B1 Mg1 N2 Na1 in I-4m2, [001] axis strained uniaxially by -1.5%
functional: PBEsol
low-frequency dielectric constant: 6

Au4 Sc1 in I4/m, [110] axis strained uniaxially by +0.8%
functional: PET-OMat-S (machine-learned potential)
strain energy: 0.360 meV per atom
tension-positive uniaxial stress: 0.778 GPa